First-principles data

an As vacancy with added H near the interface of pseudomorphic In0.5Ga0.5As on InP(001), 0.8 Å into the In0.5Ga0.5As from interface 1 / HISS (remark: one site in one model; not checked against measurements) / passivation reaction energy (negative if exothermic) exchanging atoms with H2 molecules (Fermi level at mid-gap of In0.5Ga0.5As) -0.21 eV
O vacancy with 2 added H atoms near the amorphous Hf0.5Zr0.5O2/amorphous SiO2 interface, z = 1.2 Å into amorphous Hf0.5Zr0.5O2, with z = 0 at interface 1 / HISS (remark: one site in one model; a nearby site is lower; a lower state of another sort isn't counted; a lower structure may be missing; the passivant doesn't stay bonded at the defect; its depth differs with its charge; not checked against measurements) / passivation reaction energy (negative if exothermic) exchanging atoms with H2 molecules (Fermi level at mid-gap of amorphous Hf0.5Zr0.5O2) -0.56 eV
an O vacancy with added 2 H near the interface of amorphous Al2O3 on monolayer MoS2, 1.5 Å into the amorphous Al2O3 from interface 1 / r²SCAN+rVV10 (remark: one site in one model; includes a wider rearrangement of the stack; a lower structure may be missing; the passivant doesn't stay bonded at the defect; an unsure charge correction; not checked against measurements) / passivation reaction energy (negative if exothermic) exchanging atoms with H2 molecules (Fermi level at mid-gap of monolayer MoS2) -0.91 eV
H-decorated N_Si near the (001) Si–HfO2 interface, distance from interface 1 2.1 Å, within Si, upper (001) face adjoining HfO2 / r2SCAN (remark: one site in one model; includes a wider rearrangement of the stack; not checked against measurements) / passivation reaction energy (negative if exothermic) exchanging atoms with H2 molecules (Fermi level at mid-gap of Si) -0.78 eV
O-vacancy–2H complex near the interface of an orthorhombic Hf0.5Zr0.5O2(100) layer on amorphous Al2O3, z = 0.0 Å into amorphous Al2O3, with z = 0 at interface 1 / r2SCAN (remark: one site in one model; a lower structure may be missing; not checked against measurements) / passivation reaction energy (negative if exothermic) exchanging atoms with H2 molecules (Fermi level at mid-gap of orthorhombic Hf0.5Zr0.5O2) -0.40 eV
Sn on Ga's site with added H near the interface of amorphous Al2O3 on β-Ga2O3(-201), distance into β-Ga2O3 from interface 1: 7.0 Å / HSE06 (remark: one site in one model; its depth differs with its charge; not checked against measurements) / passivation reaction energy (negative if exothermic) exchanging atoms with H2 molecules (Fermi level at mid-gap of β-Ga2O3) -0.48 eV